Simulation summary

[r2SCAN with semicore states] amorphous gallium zinc oxide with an atomic Ga:Zn ratio of 5:1, O atom (bonded to 3 Ga at 1.79 to 1.99 Å), quenched sample no. 7, free of defects (remark: such values missed their lab check; a learned potential made the glass): ¹⁷O C_Q = 5.11 MHz
[r2SCAN meta-GGA] amorphous indium gallium oxide with an atomic In:Ga ratio of 3:1, O atom (bonded to 2 In and 1 Ga; 3.16 Å from the defect) at interstitial H (charge -1; as H on metal; nearest metals In at 1.8 Å, In at 2.3 Å, Ga at 2.4 Å, Ga at 2.6 Å and Ga at 2.9 Å) (remark: such values missed their lab check; a learned potential made the glass; it may ionize in a larger cell; usually not the lowest form at this charge): ¹⁷O C_Q = 4.71 MHz, electric field gradient asymmetry parameter = 0.65
[LAK on r2SCAN geometries] In2O3 with an amorphous structure, O atom (bonded to 4 In; 2.93 Å from the defect) at interstitial H (charge -1; as a hydroxyl; nearest metals In at 2.3 Å, In at 2.6 Å, In at 2.7 Å, In at 2.9 Å and In at 3.0 Å) (remark: such values missed their lab check; a learned potential made the glass; metals trap two of the electrons, and in HSE06 such forms are almost never as stable as charge +1; includes a lasting rearrangement of the glass): ¹⁷O C_Q = 4.37 MHz
[LAK on r2SCAN geometries] amorphous Ga-Zn oxide (Ga:Zn = 1:5), O atom (bonded to 4 Zn at 1.95 to 2.06 Å) (the higher in coupling of 2 such), defect-free, quenched sample 6 (remark: such values missed their lab check; a learned potential made the glass): ¹⁷O C_Q = 2.53 MHz
[r2SCAN with semicore states] amorphous In-Ga-Zn oxide (In:Ga:Zn = 1:4:1), O atom (bonded to 2 Ga and 1 Zn at 1.84 to 2.00 Å), defect-free, quenched sample 8 (remark: such values missed their lab check; a learned potential made the glass): ¹⁷O C_Q = 5.28 MHz
[LAK on r2SCAN geometries] amorphous In-Ga-Zn oxide (In:Ga:Zn = 2:3:1), O atom (bonded to 3 Ga at 1.85 to 1.91 Å), defect-free, quenched sample 5 (remark: such values missed their lab check; a learned potential made the glass): ¹⁷O C_Q = 4.46 MHz
[r2SCAN meta-GGA] amorphous In-Zn oxide (In:Zn = 5:1), O atom (bonded to 2 In and 1 Zn; to 3 In and 1 Zn without the defect; 2.75 Å from the defect) at an O vacancy (charge +2; the missing O was bonded to 3 In; nearest metals In at 2.3 Å, In at 2.4 Å, In at 2.4 Å, In at 3.2 Å and In at 3.5 Å) (remark: such values missed their lab check; a learned potential made the glass): ¹⁷O C_Q = 5.01 MHz, electric field gradient asymmetry parameter = 0.40
[LAK on r2SCAN geometries] amorphous In-Ga-Zn oxide (In:Ga:Zn = 1:2:1), O atom (bonded to 2 In and 1 Ga; 3.72 Å from the defect) at an O vacancy holding two H (charge +2; as one H on metal and a hydroxyl; the missing O was bonded to 2 In, 1 Ga and 1 Zn; nearest metals Zn at 2.0 Å, In at 2.2 Å, In at 2.3 Å, Ga at 2.5 Å and In at 3.4 Å) (remark: such values missed their lab check; a learned potential made the glass): ¹⁷O C_Q = 5.04 MHz
[r2SCAN with semicore states] amorphous indium gallium oxide with an atomic In:Ga ratio of 1:2, O atom (bonded to 1 In and 2 Ga at 1.83 to 2.12 Å) (the higher in coupling of 2 such), quenched sample no. 3, free of defects (remark: such values missed their lab check; a learned potential made the glass): ¹⁷O C_Q = 4.86 MHz
[r2SCAN meta-GGA] amorphous In-Zn oxide (In:Zn = 2:1), O atom (bonded to 2 In and 2 Zn; 3.42 Å from the defect) at an O vacancy holding one H (charge +1; as H on metal; the missing O was bonded to 1 In and 2 Zn; nearest metals Zn at 1.9 Å, In at 1.9 Å, Zn at 2.4 Å, In at 3.4 Å and In at 3.5 Å) (remark: such values missed their lab check; a learned potential made the glass; the sign means little, as η is near 1): ¹⁷O C_Q = 1.52 MHz, electric field gradient asymmetry parameter = 0.90
[LAK on r2SCAN geometries] amorphous In-Ga-Zn oxide (In:Ga:Zn = 3:2:1), O atom (bonded to 1 In and 3 Ga; to 1 In and 2 Ga without the defect; 3.87 Å from the defect) at interstitial H (charge -1; as H on metal; nearest metals In at 1.8 Å, Ga at 2.0 Å, Zn at 2.0 Å, Ga at 2.8 Å and Ga at 3.1 Å) (remark: such values missed their lab check; a learned potential made the glass; usually not the lowest form at this charge): ¹⁷O C_Q = -3.40 MHz
[LAK on r2SCAN geometries] amorphous 10:1:1 indium-gallium-zinc oxide, O atom (bonded to 3 In; 3.15 Å from the defect) at an O vacancy (charge +2; the missing O was bonded to 4 In; nearest metals In at 2.2 Å, In at 2.4 Å, In at 2.7 Å, In at 2.8 Å and In at 3.5 Å) (remark: such values missed their lab check; a learned potential made the glass): ¹⁷O C_Q = 4.51 MHz
[r2SCAN meta-GGA] amorphous gallium zinc oxide with an atomic Ga:Zn ratio of 1:2, O atom (bonded to 4 Zn; 3.41 Å from the defect) at an O vacancy (charge +2; the missing O was bonded to 1 Ga and 2 Zn; nearest metals Zn at 1.7 Å, Ga at 2.6 Å, Zn at 3.1 Å, Zn at 3.2 Å and Ga at 3.3 Å) (remark: such values missed their lab check; a learned potential made the glass): ¹⁷O C_Q = -2.35 MHz, electric field gradient asymmetry parameter = 0.67
[r2SCAN meta-GGA] amorphous 1:1:2 indium-gallium-zinc oxide, O atom (neighbours Ga at 1.82 Å (which has 4 O), Zn at 1.93 Å (4 O), Ga at 1.93 Å (4 O); 2.91 Å from the defect) at an O vacancy (charge 0; the missing O was bonded to 2 In and 1 Ga; nearest metals Ga at 1.5 Å, In at 1.7 Å, In at 2.2 Å, Ga at 3.3 Å and Ga at 3.5 Å) (remark: such values missed their lab check; a learned potential made the glass): ¹⁷O C_Q = 5.18 MHz, electric field gradient asymmetry parameter = 0.71
[HSE06 on r2SCAN geometries] amorphous In-Ga-Zn oxide (In:Ga:Zn = 2:1:2), O atom (bonded to 2 In and 1 Ga; 3.48 Å from the defect) at an O vacancy (charge 0; the missing O was bonded to 2 In and 1 Zn; nearest metals In at 1.9 Å, Zn at 2.3 Å, Zn at 2.6 Å, In at 2.7 Å and Zn at 3.2 Å) (remark: such values missed their lab check; a learned potential made the glass; it may ionize in a larger cell): ¹⁷O C_Q = 5.38 MHz
[LAK on r2SCAN geometries] amorphous indium zinc oxide with an atomic In:Zn ratio of 1:2, O atom (bonded to 2 In and 2 Zn; 3.04 Å from the defect) at interstitial H (charge +1; as a hydroxyl; nearest metals Zn at 2.4 Å, Zn at 2.5 Å, Zn at 2.6 Å, In at 2.7 Å and Zn at 3.0 Å) (remark: such values missed their lab check; a learned potential made the glass): ¹⁷O C_Q = -3.08 MHz
[r2SCAN meta-GGA] amorphous gallium zinc oxide with an atomic Ga:Zn ratio of 2:1, O atom (neighbours Ga at 1.84 Å (which has 4 O), Ga at 1.87 Å (3 O), Zn at 1.95 Å (4 O); 2.62 Å from the defect) at an O vacancy holding two H (charge 0; as two H on metals; the missing O was bonded to 2 Ga and 1 Zn; nearest metals Ga at 1.7 Å, Ga at 1.9 Å, Zn at 2.0 Å, Zn at 3.0 Å and Ga at 3.1 Å) (remark: such values missed their lab check; a learned potential made the glass): ¹⁷O C_Q = 5.15 MHz, electric field gradient asymmetry parameter = 0.69
[r2SCAN with semicore states] Ga2O3 with an amorphous structure, O atom (bonded to 3 Ga at 1.86 to 2.09 Å), quenched sample no. 5, free of defects (remark: such values missed their lab check; a learned potential made the glass; the sign means little, as η is near 1): ¹⁷O C_Q = -4.42 MHz
[HSE06 on r2SCAN geometries] amorphous 3:1:2 indium-gallium-zinc oxide, O atom (bonded to 3 In and 1 Zn; 3.94 Å from the defect) at interstitial H (charge +1; as a hydroxyl; nearest metals Zn at 2.4 Å, In at 2.5 Å, Zn at 2.7 Å, In at 2.8 Å and Ga at 2.8 Å) (remark: such values missed their lab check; a learned potential made the glass): ¹⁷O C_Q = -2.81 MHz
[LAK on r2SCAN geometries] amorphous 3:1:1 indium-gallium-zinc oxide, O atom (bonded to 2 In and 2 Ga; 3.63 Å from the defect) at interstitial H (charge -1; as H on metal; nearest metals In at 1.8 Å, In at 2.0 Å, Ga at 3.2 Å, Zn at 3.3 Å and Ga at 3.5 Å) (remark: such values missed their lab check; a learned potential made the glass; usually not the lowest form at this charge): ¹⁷O C_Q = 1.60 MHz
[r2SCAN meta-GGA] amorphous 2:1:3 indium-gallium-zinc oxide, O atom (bonded to 1 In and 2 Zn; to 2 In and 2 Zn without the defect; 2.50 Å from the defect) at an O vacancy (charge +2; the missing O was bonded to 1 Ga and 3 Zn; nearest metals Zn at 2.3 Å, Zn at 2.4 Å, Zn at 2.6 Å, Ga at 3.0 Å and Zn at 3.4 Å) (remark: such values missed their lab check; a learned potential made the glass): ¹⁷O C_Q = 5.29 MHz, electric field gradient asymmetry parameter = 0.15
[LAK on r2SCAN geometries] amorphous indium zinc oxide with an atomic In:Zn ratio of 1:5, O atom (bonded to 4 Zn; 3.00 Å from the defect) at an O vacancy holding one H (charge +1; as H on metal; the missing O was bonded to 4 Zn; nearest metals Zn at 1.9 Å, Zn at 1.9 Å, Zn at 2.1 Å, Zn at 2.6 Å and Zn at 3.2 Å) (remark: such values missed their lab check; a learned potential made the glass): ¹⁷O C_Q = 1.63 MHz
[LAK on r2SCAN geometries] amorphous indium gallium oxide with an atomic In:Ga ratio of 2:1, O atom (bonded to 2 In and 2 Ga; 2.29 Å from the defect) at an O vacancy (charge +2; the missing O was bonded to 1 In and 2 Ga; nearest metals Ga at 2.1 Å, In at 2.2 Å, Ga at 2.6 Å, Ga at 2.8 Å and In at 3.6 Å) (remark: such values missed their lab check; a learned potential made the glass; includes a lasting rearrangement of the glass): ¹⁷O C_Q = -2.92 MHz
[r2SCAN with semicore states] amorphous indium gallium oxide with an atomic In:Ga ratio of 1:1, O atom (bonded to 3 Ga at 1.85 to 2.05 Å), quenched sample no. 7, free of defects (remark: such values missed their lab check; a learned potential made the glass): ¹⁷O C_Q = 5.19 MHz
[LAK on r2SCAN geometries] amorphous 1:3:6 indium-gallium-zinc oxide, O atom (bonded to 5 Zn at 1.87 to 2.22 Å), quenched sample no. 7, free of defects (remark: such values missed their lab check; a learned potential made the glass): ¹⁷O C_Q = 3.36 MHz
[LAK on r2SCAN geometries] amorphous indium gallium oxide with an atomic In:Ga ratio of 1:5, O atom (bonded to 3 Ga at 1.85 to 1.94 Å) (the higher in coupling of 2 such), quenched sample no. 5, free of defects (remark: such values missed their lab check; a learned potential made the glass): ¹⁷O C_Q = 6.10 MHz
[HSE06 on r2SCAN geometries] amorphous 1:1:4 indium-gallium-zinc oxide, O atom (bonded to 2 In and 2 Zn; 2.77 Å from the defect) at an O vacancy holding two H (charge 0; as two H on metals; the missing O was bonded to 2 In and 2 Zn; nearest metals In at 2.0 Å, Zn at 2.1 Å, Zn at 2.2 Å, In at 2.9 Å and Ga at 3.1 Å) (remark: such values missed their lab check; a learned potential made the glass): ¹⁷O C_Q = 2.85 MHz
[LAK on r2SCAN geometries] a-InGaZnO4 obtained at a quenching rate of 3 K ps⁻¹, O atom (bonded to 1 In, 2 Ga and 1 Zn at 1.92 to 2.28 Å), quenched sample no. 6, free of defects (remark: such values missed their lab check; a learned potential made the glass): ¹⁷O C_Q = 2.63 MHz
[HSE06 on r2SCAN geometries] amorphous Ga-Zn oxide (Ga:Zn = 1:1), O atom (bonded to 1 Ga and 2 Zn; 2.74 Å from the defect) at an O vacancy holding one H (charge -1; as H on metal; the missing O was bonded to 2 Ga and 2 Zn; nearest metals Ga at 1.7 Å, Zn at 2.1 Å, Ga at 2.3 Å, Zn at 2.4 Å and Zn at 2.8 Å) (remark: such values missed their lab check; a learned potential made the glass; it may ionize in a larger cell; metals trap two of the electrons): ¹⁷O C_Q = 4.67 MHz
[r2SCAN meta-GGA] amorphous 4:1:1 indium-gallium-zinc oxide, O atom (bonded to 3 In; 2.99 Å from the defect) at an O vacancy holding one H (charge +1; as H on metal; the missing O was bonded to 3 In; nearest metals In at 2.1 Å, In at 2.3 Å, In at 2.5 Å, In at 3.1 Å and In at 3.2 Å) (remark: such values missed their lab check; a learned potential made the glass): ¹⁷O C_Q = 4.32 MHz, electric field gradient asymmetry parameter = 0.13
[r2SCAN meta-GGA] amorphous indium zinc oxide with an atomic In:Zn ratio of 1:1, O atom (bonded to 1 In and 3 Zn; 3.52 Å from the defect) at interstitial H (charge -1; as a hydroxyl; nearest metals Zn at 2.5 Å, Zn at 2.7 Å, In at 2.8 Å, In at 2.8 Å and In at 3.0 Å) (remark: such values missed their lab check; a learned potential made the glass; it may ionize in a larger cell; metals trap two of the electrons, and in HSE06 such forms are almost never as stable as charge +1): ¹⁷O C_Q = -3.32 MHz, electric field gradient asymmetry parameter = 0.84
[r2SCAN meta-GGA] amorphous In-Ga-Zn oxide (In:Ga:Zn = 2:1:1), O atom (bonded to 2 In, 1 Ga and 1 Zn; 3.99 Å from the defect) at interstitial H (charge -1; as H on metal; nearest metals In at 1.8 Å, Ga at 1.9 Å, Ga at 2.7 Å, Ga at 3.2 Å and In at 3.2 Å) (remark: such values missed their lab check; a learned potential made the glass; the structure isn't a minimum in HSE06; usually not the lowest form at this charge; includes a lasting rearrangement of the glass): ¹⁷O C_Q = 2.81 MHz, electric field gradient asymmetry parameter = 0.80